| formula | functional | remark | static dielectric constant |
|---|---|---|---|
| In0.67Hf0.21Zn0.12O1.545 glass | r2SCAN | a learned potential made the glass | 18.0 |
| amorphous Y44Hf36Al20 oxide | r2SCAN | a learned potential made the glass | 17.3 |